First-principles data

Tl5Sb2Br12 (space group C2/m) by r²SCAN+rVV10 → nearest-neighbour Sb–Br distance 2.77 Å, nearest-neighbour Tl–Br distance 2.92 Å
WMoCo2P4 (space group P-6m2, hexagonal) by DFT-r2SCAN → mean imaginary dielectric constant ε₂ due to interband transitions at wavelengths of 800 to 2500 nm 16
SrAl2Br8 (space group P2/c, monoclinic) by r²SCAN+rVV10 shifted to the HSE06 gap → refractive index in the long-wavelength limit 1.78, high-frequency relative permittivity 3.17, 589 nm refractive index 1.81, birefringence in the long-wavelength limit 0.023, birefringence Δn at 589 nm 0.026, Abbe number V_d 36
BaBr3 (space group P2_1/m, monoclinic) by r²SCAN+rVV10 → ε″ (interband, 0.5 eV) 0.00, ε″ (interband, 0.75 eV) 0.00, ε″ (interband, 1 eV) 0.00, ε″ (interband, 1.25 eV) 0.00, ε″ (interband, 1.5 eV) 0.02, ε″ (interband, 2 eV) 0.11